DFT results

- HfO2 (Pca2_1), lanthanum substituting for hafnium adjacent to zirconium substituting for hafnium, charge 0, spin 1/2, about C1 symmetry, nucleus: Hf with 7 O at 2.03 to 2.26 Å, 4.01 Å from the atom with the most spin: r2SCAN on HSE06 geometries (remark: a lower, rearranged state exists; the electron may be partly the host's own) net spin on the atom (in its Voronoi cell) 0.007 electrons